First-principles data

compound & system & theory & remark & result \\
\hline
hydroxylated (101) face of α-cristobalite SiO2 with 4.9 OH nm⁻² present as single silanols & band of the O-H stretch of weakly hydrogen-bonded OH bonded to Si (4 modes per cell) at the reacting site before the step O-MoOCl3* + H2O → O-MoOCl2(OH)* + HCl (earlier: MoOCl4 binds at O-H and loses Cl as HCl), slab model with a cell area of 1.6 nm² & PBEsol & not checked against measurements; rough, from few k-points & IR band intensity per simulation cell (sum over both field directions parallel to the surface) 1200 km/mol \\
hydroxylated α-Al2O3(0001), with 15.3 bridging OH per nm² & band of the umbrella of CH3 bonded to Si (3 modes per cell) at the reacting site before the step O-SiMe3* + TiCl4 → O-TiCl3* + SiMe3Cl (earlier: SiMe3(NMe2) binds at O-H and loses NMe2 as HNMe2), 1.4 nm² cell & PBEsol & not checked against measurements; rough, from few k-points & IR band intensity per simulation cell (sum over both field directions parallel to the surface) 100 km/mol \\
bare Ru(0001) & band of the C-H stretch of CH3 bonded to N (the 7th highest in wavenumber of 7 such; one mode per cell) at the reacting site after the step Ta(NMe2)5 → Ta(NMe2)4* + NMe2*, 1.0 nm² cell & PBEsol & not checked against measurements; another conformer than in r2SCAN+rVV10; the product may have lower forms & IR intensity per cell with the field normal to the surface 0.4 km/mol \\
Si(100)-(2×1) with 0.5 ML OH and 0.5 ML H (one of each on every dimer, OH all on one side of the row) & band of the antisymmetric Mo-O stretch of O bonded to Mo and Si (mixed with the Si-O stretch of O bonded to Mo and Si; one mode per cell) at the reacting site after the step O-H* + O-MoO2Cl* → (O)2MoO2* + HCl (earlier: MoO2Cl2 binds at O-H and loses Cl as HCl), slab model with a cell area of 1.2 nm² & PBEsol & not checked against measurements; the product may have lower forms; rough, from few k-points & IR band intensity per simulation cell (sum over both field directions parallel to the surface) 170 km/mol \\
β-Si3N4(0001) surface terminated with 6.0 NH2 and 6.0 NH per nm² & band of the Si-N stretch of NH2 bonded to Si (3 modes per cell) at the reacting site after the step N-H* + HfBr4 → N-HfBr3* + HBr, slab model with a cell area of 1.5 nm² & r2SCAN+rVV10 & not checked against measurements; the product may have lower forms; less sure, as it couples to atoms that were held & IR intensity per cell with the field normal to the surface 89 km/mol \\
a-HfO2 with 6.7 surface OH sites per nm² & band of the antisymmetric Hf-O stretch of OH bonded to two Hf (one mode per cell) at the reacting site after the step O-H* + HfCl4 → O-HfCl3* + HCl, slab model with a cell area of 1.2 nm² & PBEsol & not checked against measurements; one small patch, and a learned potential made the glass; the product may have lower forms & IR intensity per cell with the field normal to the surface 22 km/mol \\
a-InGaZnO4 with 6.9 surface OH sites per nm² & band of the Si-O stretch of O bonded to Ga and Si (mixed with the scissor of SiH2 bonded to two O; one mode per cell) at the reacting site after the step O-SiH3* + H2O → O-SiH2(OH)* + H2 (earlier: SiH3(NiPr2) binds at O-H and loses NiPr2 as HNiPr2), slab model with a cell area of 1.2 nm² & PBEsol & not checked against measurements; one small patch, and a learned potential made the glass; the product may have lower forms & IR intensity per cell with the field normal to the surface 2.8 km/mol \\